Compound & Symmetry & Case & Functional & Result & experiment \\
\hline
BiGa2Se4 & P4/nnc & (100) slab & r²SCAN+rVV10 & valence band maximum below the vacuum level 6.2 eV & - \\
SrCuSbOSe2 & P21/m & - & r²SCAN+rVV10 & average volume per atom 21 Å³ per atom & - \\
Sr3InP3 & Pnma & - & HSE & calculated Eg^dir 1.48 eV; calculated fundamental gap including spin–orbit effects 1.47 eV; mass per unit volume 4.03 g/cm³; energy relative to competing phases -30 meV per atom & density 4.06 g/cm³ (orthorhombic, X-ray density) \\
BaPtGe & P213 & - & r²SCAN & mass per unit volume 8.59 g/cm³; energy relative to competing phases -177 meV per atom; energy of cohesion 4.89 eV per atom; DOS at the Fermi level 0.21 per eV per atom & - \\